Li/Ta co-substituted GaN in the layered hexagonal phase, kept flat, with cation-site fractions of 16.7% and 16.7%, respectively, σ = 0, single SQS configuration, Ga32Li8Ta8N48 by HSE06 on r2SCAN+rVV10 geometries (remark: not checked against measurements) => VBO vs. wurtzite phase, anion-site alignment 0.00 eV, E_CBM − E_CBM(wurtzite), aligned at the anions -0.36 eV
Li/Ga co-substituted ZnO in the layered hexagonal phase, kept flat, with cation-site fractions of 25% and 25%, respectively, σ = 0, single SQS configuration, Zn24Li12Ga12O48 by HSE06 on r2SCAN+rVV10 geometries (remark: not checked against measurements) => VBO vs. wurtzite phase, anion-site alignment 0.25 eV, E_CBM − E_CBM(wurtzite), aligned at the anions 0.06 eV
(Hf, C)-codoped rock-salt AlN with 2.08% of the cations replaced by Hf and 2.08% of the anions by C, σ = 0, single SQS configuration, Al47HfCN47 by HSE06 on r2SCAN+rVV10 geometries (remark: not checked against measurements) => VBO vs. wurtzite phase, anion-site alignment 0.63 eV, E_CBM − E_CBM(wurtzite), aligned at the anions 0.32 eV
NaCl-type Al0.67Sc0.33N with 2.08% Zn and 2.08% Hf substitution on the cation sublattice, σ = 0, single SQS configuration, Al30Sc16HfZnN48 by HSE06 on r2SCAN+rVV10 geometries (remark: not checked against measurements) => VBO vs. wurtzite phase, anion-site alignment 0.81 eV, E_CBM − E_CBM(wurtzite), aligned at the anions -1.08 eV